DFT results

## tetragonal Mg$_2$HfIn in P4/mmm, no. 123
PET-OMat-S (machine-learned potential) results
formation energy: -0.09 eV per atom

## orthorhombic ScY$_2$N$_3$ in Immm, no. 71
DFT (PBEsol) results
formation energy: -1.91 eV per atom

## orthorhombic InGaS$_3$ in Cmc2$_1$, no. 36
DFT (LDA) results
remark: doubtful: it includes the strain energy of another functional's geometry
formation energy: -0.72 eV per atom

## hexagonal ordered BaGe$_{1.5}$Si$_{0.5}$ in P$\bar{6}$m2, no. 187
AM05 results
remark: doubtful: it includes the strain energy of another functional's geometry
formation energy: -0.44 eV per atom

## Ir2CoNiGe8 in I4/mmm
PET-OMat-S (machine-learned potential) results
formation energy: -0.20 eV per atom

## orthorhombic Rb$_2$V$_2$Br$_5$Cl in Amm2, no. 38
DFT (LDA) results
remark: not the ground state; doubtful: it includes the strain energy of another functional's geometry
formation energy: -1.52 eV per atom

## PdNiAgSn in I-4m2
hybrid DFT (HSE06) results
remark: doubtful: it includes the strain energy of another functional's geometry
formation energy: -0.26 eV per atom

## hexagonal ordered W$_{0.75}$Mo$_{0.25}$C in P$\bar{6}$m2, no. 187
hybrid DFT (HSE06) results
remark: doubtful: it includes the strain energy of another functional's geometry
formation energy: -0.20 eV per atom

## orthorhombic ScRuNiZn in Pmmm, no. 47
DFT (r2SCAN) results
formation energy: -0.39 eV per atom

## monoclinic K$_2$Y$_2$SeS$_3$ in Cm, no. 8
DFT (r2SCAN) results
formation energy: -2.13 eV per atom

## monoclinic Ru$_2$O$_5$ in C2/m, no. 12
TM results
formation energy: -0.81 eV per atom

## cubic aluminum arsenate in F$\bar{4}$3m, no. 216
DFT (PBEsol) results
formation energy: -1.96 eV per atom
measured: AlAsO4 (P3121): formation enthalpy -1431.1 kJ/mol (298.15 K)

## CaMg2VO4 in Cmmm
hybrid DFT (HSE06) results
remark: not the ground state
formation energy: -2.68 eV per atom

## cubic HfPt$_3$B in Pm$\bar{3}$m, no. 221
DFT (r2SCAN) results
formation energy: -0.45 eV per atom

## Au3Ag in Cmmm
hybrid DFT (HSE06) results
remark: doubtful: it includes the strain energy of another functional's geometry
formation energy: -0.04 eV per atom

## orthorhombic ordered PbSe$_{0.5}$Te$_{0.5}$ in Pmmn, no. 59
vdW-DF3-opt1 results
remark: doubtful: it includes the strain energy of another functional's geometry
formation energy: -0.46 eV per atom

## tetragonal copper indium diselenide in P$\bar{4}$m2, no. 115
DFT (LDA) results
formation energy: -0.41 eV per atom
measured: CuInSe2 (I-42d): formation enthalpy -200 kJ/mol

## rhombohedral HgInPSe in R3m, no. 160
PET-OMAD-S (machine-learned potential) results
formation energy: -0.22 eV per atom

## rhombohedral Ga$_3$Al$_2$P$_2$Sb$_3$ in R3m, no. 160
MACE-MPA-0 (machine-learned potential) results
formation energy: -0.25 eV per atom

## Ti4C2SbP in P-6m2
DFT (PBEsol) results
formation energy: -0.95 eV per atom

## rhombohedral Bi$_2$S$_2$Se in R3m, no. 160
r²SCAN+D3(BJ) results
formation energy: -0.47 eV per atom

## Ba2SrCu6Al3 in C2/m
hybrid DFT (HSE06) results
formation energy: -0.22 eV per atom

## tetragonal zinc silicon nitride in I$\bar{4}$2d, no. 122
GAM results
remark: doubtful: it includes the strain energy of another functional's geometry
formation energy: -0.48 eV per atom

## tetragonal Ti$_2$SiGeO$_8$ in I$\bar{4}$m2, no. 119
DFT (PBEsol) results
formation energy: -2.58 eV per atom

## cubic Na$_2$RuZnC$_6$N$_6$ in Fm$\bar{3}$m, no. 225
DFT (LDA) results
remark: doubtful: it includes the strain energy of another functional's geometry
formation energy: 0.01 eV per atom

## Ge13C in I-4m2
mBEEF results
remark: doubtful: it includes the strain energy of another functional's geometry
formation energy: 0.20 eV per atom

## monoclinic HfTi$_2$O$_6$ in Cm, no. 8
DFT (LDA) results
remark: doubtful: it includes the strain energy of another functional's geometry
formation energy: -3.51 eV per atom

## orthorhombic Sn$_2$Si$_2$CGe$_3$ in Amm2, no. 38
DFT (LDA) results
remark: doubtful: it includes the strain energy of another functional's geometry
formation energy: 0.38 eV per atom

## TeSe2 in P41212
AM05 results
remark: doubtful: it includes the strain energy of another functional's geometry
formation energy: 0.10 eV per atom

## tetragonal HfCo$_2$Ag in P4/mmm, no. 123
BEEF-vdW results
formation energy: -0.02 eV per atom

## tetragonal RbAuC$_2$ in P4$_2$/mmc, no. 131
WC results
formation energy: 0.34 eV per atom

## orthorhombic rubidium iodate in Pmn2$_1$, no. 31
mBEEF results
formation energy: -1.20 eV per atom